Q: What does PBE+D3 give for hcp Mg in P63/mmc (remark: without LO-TO splitting)?
A: The highest optical phonon frequency at Γ is 262 cm^-1.
As measured, it has a highest zone-centre phonon of 7.23 THz (hcp, 290 K, Γ3+ mode, from force-constant fit to measured phonon data).